First-principles data

compound; symmetry; functional; result
orthorhombic W3VN4; Fmm2, no. 42; SevenNet-l3i5 (machine-learned potential); cell volume per atom 10 A^3/atom
C12H10P2Te2; P1; MN15; calculated smallest direct gap 3.376 eV